First-principles data

With r2SCAN, we obtain for Ho2Ni2In in P4/mbm a number of electrons in occupied 5p states per In atom of 2.4 and an occupied In 5p band centre relative to EF of -2.41 eV.
Calculations on YSc5Rh6 in Cmmm with r2SCAN yield a number of electrons in occupied 4d states per Y atom of 2.2, an occupied Y 4d band centre relative to EF of -2.92 eV, a number of electrons in occupied 3d states per Sc atom of 1.7, an occupied Sc 3d band centre relative to EF of -2.69 eV, a number of electrons in occupied 4d states per Rh atom of 8.4 and an occupied Rh 4d band centre relative to EF of -2.89 eV.
Calculations on BaPdAuBi2 in P21/m with r2SCAN+rVV10 yield a number of electrons in occupied 5p states per Ba atom of 6.0, an occupied Ba 5p band centre relative to EF of -13.82 eV, a number of electrons in occupied 4d states per Pd atom of 9.4, an occupied Pd 4d band centre relative to EF of -3.08 eV, a number of electrons in occupied 5d states per Au atom of 9.7 and an occupied Au 5d band centre relative to EF of -4.51 eV.
With r2SCAN, we obtain for Sr2PdPtO6 in R-3 a number of electrons in occupied 4d states per Pd atom of 8.0, a band center ε_4d − E_VBM of occupied Pd states of -3.85 eV, a number of electrons in occupied 5d states per Pt atom of 7.5, a band center ε_5d − E_VBM of occupied Pt states of -4.03 eV, a number of electrons in occupied 2p states per O atom of 5.0 and a band center ε_2p − E_VBM of occupied O states of -2.92 eV.
Calculations on RhIrZn4Si2 in P-6m2 with r2SCAN yield a number of electrons in occupied 4d states per Rh atom of 8.6, an occupied Rh 4d band centre relative to EF of -3.45 eV, a number of electrons in occupied 5d states per Ir atom of 8.4, an occupied Ir 5d band centre relative to EF of -3.71 eV, a number of electrons in occupied 3d states per Zn atom of 10 and an occupied Zn 3d band centre relative to EF of -7.58 eV.
With r2SCAN, we obtain for Ca2Pt3InAl4 in P-4m2 a number of electrons in occupied 5d states per Pt atom of 9.1, an occupied Pt 5d band centre relative to EF of -3.78 eV, a number of electrons in occupied 5s states per In atom of 1.0, an occupied In 5s band centre relative to EF of -6.64 eV, a number of electrons in occupied 5p states per In atom of 2.5 and an occupied In 5p band centre relative to EF of -3.54 eV.
Calculations on Ti6FeCo in I4/mmm with r2SCAN yield a number of electrons in occupied 3d states per Ti atom of 3.0, an occupied Ti 3d band centre relative to EF of -1.42 eV, a number of electrons in occupied 3d states per Fe atom of 7.0, an occupied Fe 3d band centre relative to EF of -1.88 eV, a number of electrons in occupied 3d states per Co atom of 7.8 and an occupied Co 3d band centre relative to EF of -2.52 eV.
With r2SCAN, we obtain for GdOsB2 in Pnma a number of electrons in occupied 2p states per B atom of 2.5 and an occupied B 2p band centre relative to EF of -4.20 eV.
Calculations on Dy5Au2Bi in I4/mcm with r2SCAN yield a number of electrons in occupied 5d states per Dy atom of 2.1, an occupied Dy 5d band centre relative to EF of -1.87 eV, a number of electrons in occupied 5d states per Au atom of 9.5, an occupied Au 5d band centre relative to EF of -5.20 eV, a number of electrons in occupied 6s states per Bi atom of 1.6 and an occupied Bi 6s band centre relative to EF of -11.32 eV.
With r2SCAN+U, we obtain for clinopyroxene CaCoGe2O6 a number of electrons in occupied 3d states per Co atom of 7.2, a band center ε_3d − E_VBM of occupied Co states of -2.31 eV, a number of electrons in occupied 4s states per Ge atom of 0.5, a band center ε_4s − E_VBM of occupied Ge states of -8.28 eV, a number of electrons in occupied 4p states per Ge atom of 1.0 and a band center ε_4p − E_VBM of occupied Ge states of -5.25 eV.
With r2SCAN, we obtain for LaMg4Sn2 in P42/mnm a number of electrons in occupied 5d states per La atom of 2.4, an occupied La 5d band centre relative to EF of -1.98 eV, a number of electrons in occupied 4f states per La atom of 0.1, an occupied La 4f band centre relative to EF of -1.38 eV, a number of electrons in occupied 5s states per Sn atom of 1.6 and an occupied Sn 5s band centre relative to EF of -7.83 eV.
With r2SCAN+U+rVV10, we obtain for BiFe2I8 in Cm a number of electrons in occupied 6s states per Bi atom of 2.0, a band center ε_6s − E_VBM of occupied Bi states of -10.59 eV, a number of electrons in occupied 6p states per Bi atom of 2.3, a number of electrons in occupied 3d states per Fe atom of 6.2, a band center ε_3d − E_VBM of occupied Fe states of -4.77 eV and a number of electrons in occupied 5p states per I atom of 5.3.
Calculations on Hf5MnSn2 in I4/mcm with r2SCAN yield a number of electrons in occupied 5p states per Sn atom of 3.1 and an occupied Sn 5p band centre relative to EF of -2.98 eV.
With r2SCAN, we obtain for Al2SeO6 in Pnnm a number of electrons in occupied 3p states per Al atom of 0.7, a band center ε_3p − E_VBM of occupied Al states of -4.58 eV, a number of electrons in occupied 4p states per Se atom of 1.5, a band center ε_4p − E_VBM of occupied Se states of -6.90 eV, a number of electrons in occupied 2p states per O atom of 5.0 and a band center ε_2p − E_VBM of occupied O states of -3.13 eV.
Calculations on W2MoAl8 in C2/m with r2SCAN yield a number of electrons in occupied 5d states per W atom of 5.5, an occupied W 5d band centre relative to EF of -2.16 eV, a number of electrons in occupied 4d states per Mo atom of 5.8, an occupied Mo 4d band centre relative to EF of -2.52 eV, a number of electrons in occupied 3p states per Al atom of 2.1 and an occupied Al 3p band centre relative to EF of -4.11 eV.
With r2SCAN, we obtain for IrSe2 in Pnma a number of electrons in occupied 5d states per Ir atom of 7.7, an occupied Ir 5d band centre relative to EF of -3.18 eV, a number of electrons in occupied 4p states per Se atom of 4.2 and an occupied Se 4p band centre relative to EF of -4.12 eV.
With r2SCAN, we obtain for Mn2Si in P63/mmc a number of electrons in occupied 3d states per Mn atom of 5.9, an occupied Mn 3d band centre relative to EF of -2.52 eV, a number of electrons in occupied 3p states per Si atom of 3.2 and an occupied Si 3p band centre relative to EF of -4.32 eV.
With r2SCAN, we obtain for Ca(BF4)F in C2/c a number of electrons in occupied 2p states per B atom of 0.8, a band center ε_2p − E_VBM of occupied B states of -5.46 eV, a number of electrons in occupied 2p states per F atom of 5.6 and a band center ε_2p − E_VBM of occupied F states of -2.58 eV.
Calculations on TiV2Ga in Cmcm with r2SCAN yield a number of electrons in occupied 4p states per Ga atom of 2.7 and an occupied Ga 4p band centre relative to EF of -2.40 eV.
With r2SCAN, we obtain for Ca2Ag3F8 in C2/m a number of electrons in occupied 4d states per Ag atom of 9.7, an occupied Ag 4d band centre relative to EF of -1.98 eV, a number of electrons in occupied 2p states per F atom of 5.7 and an occupied F 2p band centre relative to EF of -3.37 eV.
Calculations on Zn2FeSbO6 in P21/m with r2SCAN+U yield a number of electrons in occupied 3d states per Zn atom of 9.9, a band center ε_3d − E_VBM of occupied Zn states of -4.62 eV, a number of electrons in occupied 3d states per Fe atom of 5.6, a band center ε_3d − E_VBM of occupied Fe states of -5.65 eV, a number of electrons in occupied 5s states per Sb atom of 0.7 and a band center ε_5s − E_VBM of occupied Sb states of -8.53 eV.
Calculations on In4Sn in C2/m with r2SCAN yield a number of electrons in occupied 5p states per Sn atom of 2.3 and an occupied Sn 5p band centre relative to EF of -3.01 eV.
With r2SCAN, we obtain for PaRu2Au in P4/mmm a number of electrons in occupied 5d states per Au atom of 9.4 and an occupied Au 5d band centre relative to EF of -5.39 eV.
Calculations on CaGa6Se10 in C2 with r2SCAN+rVV10 yield a number of electrons in occupied 4s states per Ga atom of 1.0, a band center ε_4s − E_VBM of occupied Ga states of -7.05 eV, a number of electrons in occupied 4p states per Ga atom of 1.7, a number of electrons in occupied 4p states per Se atom of 4.5 and a band center ε_4p − E_VBM of occupied Se states of -2.40 eV.
Calculations on BaZn2GaSn in I4mm with r2SCAN yield a number of electrons in occupied 5p states per Ba atom of 6.0, an occupied Ba 5p band centre relative to EF of -13.51 eV, a number of electrons in occupied 3d states per Zn atom of 10, an occupied Zn 3d band centre relative to EF of -7.37 eV, a number of electrons in occupied 4s states per Ga atom of 1.5 and an occupied Ga 4s band centre relative to EF of -6.19 eV.
Calculations on beta-VO(PO4) with r2SCAN yield a number of electrons in occupied 3d states per V atom of 2.9, a band center ε_3d − E_VBM of occupied V states of -3.84 eV, a number of electrons in occupied 3p states per P atom of 1.0, a band center ε_3p − E_VBM of occupied P states of -5.35 eV, a number of electrons in occupied 2p states per O atom of 4.8 and a band center ε_2p − E_VBM of occupied O states of -2.99 eV.
Calculations on Ca3Ge2Si2 in Immm with r2SCAN yield a number of electrons in occupied 4s states per Ge atom of 1.5, an occupied Ge 4s band centre relative to EF of -8.99 eV, a number of electrons in occupied 4p states per Ge atom of 3.6, an occupied Ge 4p band centre relative to EF of -3.03 eV, a number of electrons in occupied 3p states per Si atom of 3.3 and an occupied Si 3p band centre relative to EF of -3.80 eV.
Calculations on La6RhIr2Pd in R3 with r2SCAN yield a number of electrons in occupied 5d states per La atom of 2.0, an occupied La 5d band centre relative to EF of -2.23 eV, a number of electrons in occupied 4f states per La atom of 0.2, an occupied La 4f band centre relative to EF of -2.27 eV, a number of electrons in occupied 4d states per Rh atom of 8.3 and an occupied Rh 4d band centre relative to EF of -2.69 eV.
Calculations on La2YMg3Ir2Pt in Amm2 with r2SCAN yield a number of electrons in occupied 5d states per Ir atom of 8.3, an occupied Ir 5d band centre relative to EF of -2.39 eV, a number of electrons in occupied 5d states per Pt atom of 9.3 and an occupied Pt 5d band centre relative to EF of -3.48 eV.
Calculations on Sc4Cu2Ga5 in P2/m with r2SCAN yield a number of electrons in occupied 4p states per Ga atom of 2.4 and an occupied Ga 4p band centre relative to EF of -2.82 eV.
Calculations on CuCd(SeO3)2 in P21/c with r2SCAN+U yield a number of electrons in occupied 3d states per Cu atom of 9.2, a band center ε_3d − E_VBM of occupied Cu states of -3.19 eV, a number of electrons in occupied 4d states per Cd atom of 9.9, a band center ε_4d − E_VBM of occupied Cd states of -6.48 eV, a number of electrons in occupied 4p states per Se atom of 2.1 and a band center ε_4p − E_VBM of occupied Se states of -4.78 eV.
Calculations on Ba3In2Sn2 in C2/m with r2SCAN yield a number of electrons in occupied 5s states per Sn atom of 1.6, an occupied Sn 5s band centre relative to EF of -6.88 eV, a number of electrons in occupied 5p states per Sn atom of 3.5 and an occupied Sn 5p band centre relative to EF of -1.51 eV.